DFT results

Compound & System & Functional & Remark & Binding energy E_b of the oxygen 1s level with respect to the vacuum level of the surface without adsorbates (calibrated to one measured line) [eV] & O 1s binding energy shift relative to the substrate peak [eV] \\
\hline
α-cristobalite SiO2(101) slab with single (Q3) silanols at a coverage of 4.9 nm⁻² & surface O atom (bonded to Si, and to Hf of the adsorbate; 0.3 Å below the adsorbate-free surface's top heavy atom) beside the adsorbed product of the step O-Hf(NEtMe)3* + MeOH → O-Hf(NEtMe)2(OMe)* + HNEtMe (earlier: Hf(NEtMe)4 binds at O-H and loses NEtMe as HNEtMe), adsorption density 0.61 nm⁻² & HSE06 ΔSCF on r²SCAN+rVV10 geometries & its lab check passed, but had no case like this; the product may have lower forms & 536.34 & -1.62 \\